beta-germanium diselenide, As<sub>Ge</sub>, on the 4e position, fractional coordinates 0.16, 0.5, 0.3 / r2SCAN+rVV10 with HSE06 band edges / full width at half maximum of the emission band at 300 K for hole capture at charge -1 0.33 eV
MgAu<sub>2</sub>F<sub>8</sub> (space group P2<sub>1</sub>/c), Li<sub>Mg</sub> / r2SCAN with HSE06 band edges (remark: further charges may be stable) / luminescence band width at 300 K for capture of an electron by the defect with charge 0 0.54 eV
calcium hydroxychloride (space group P6<sub>3</sub>mc), V<sub>Cl</sub> / r2SCAN with HSE06 band edges (remark: further charges may be stable) / full width at half maximum of the emission band at 300 K for hole capture at charge 0 0.67 eV
Ag<sub>2</sub>GaAlS<sub>4</sub> (space group I-4), V<sub>S</sub> / r2SCAN with HSE06 band edges / full width at half maximum of the emission band at 300 K for hole capture at charge -1 0.33 eV
4H-silicon carbide, Si<sub>C</sub>, Wyck. 2a, frac. coords. 0 0 0.19 / HSE06 / luminescence band width at 300 K for capture of an electron by the defect with charge +1 0.44 eV
tetragonal zirconia, Ru<sub>i</sub> / r2SCAN with HSE06 band edges (remark: further charges may be stable) / luminescence band width at 300 K for capture of an electron by the defect with charge +3 0.63 eV
α-Al2O3 (space group R-3c), interstitial O / r2SCAN with HSE06 band edges (remark: further charges may be stable) / full width at half maximum of the emission band at 300 K for hole capture at charge -2 0.89 eV
lanthanum zirconate (space group C2/m), La<sub>i</sub> / r2SCAN with HSE06 band edges (remark: further charges may be stable) / full width at half maximum of the emission band at 300 K for hole capture at charge +2 0.55 eV
Y3O4Br (space group Cmcm), Br on O's site, site 4c at 0 0.57 0.25 / r2SCAN with HSE06 band edges (remark: further charges may be stable) / full width at half maximum of the emission band at 300 K for hole capture at charge 0 0.65 eV
Y<sub>4</sub>Zr<sub>3</sub>O<sub>12</sub> (space group P-1), Cl<sub>O</sub>, Wyck. 2i, x/a = 0.41, y/b = 0.58, z/c = 0.18 / r2SCAN with HSE06 band edges / full width at half maximum of the emission band at 300 K for hole capture at charge 0 0.64 eV
W<sub>2</sub>MoSe<sub>6</sub> (space group P-6m2), V<sub>Mo</sub> / r2SCAN+rVV10 with HSE06 band edges / full width at half maximum of the emission band at 300 K for hole capture at charge -2 0.16 eV
LN-type zinc metatitanate, V<sub>Ti</sub> / r2SCAN with HSE06 band edges / luminescence band width at 300 K for capture of an electron by the defect with charge +1 0.80 eV
arsenic pentoxide (space group P2<sub>1</sub>2<sub>1</sub>2<sub>1</sub>), Si<sub>As</sub>, Wyck. 4a, frac. coords. 0.12 0.03 0.28 / r2SCAN with HSE06 band edges (remark: further charges may be stable) / luminescence band width at 300 K for capture of an electron by the defect with charge 0 0.75 eV
ZrSnS3 (space group Pnma), interstitial Zr / r2SCAN+rVV10 with HSE06 band edges (remark: further charges may be stable) / luminescence band width at 300 K for capture of an electron by the defect with charge +4 0.31 eV
lithium hydride (space group Fm-3m), Cu<sub>Li</sub> / r2SCAN with HSE06 band edges / luminescence band width at 300 K for capture of an electron by the defect with charge +1 0.79 eV
beta-silicon nitride, C<sub>N</sub>, Wyckoff position 2c at (1/3, 2/3, 0.25) / r2SCAN with HSE06 band edges / luminescence band width at 300 K for capture of an electron by the defect with charge 0 0.66 eV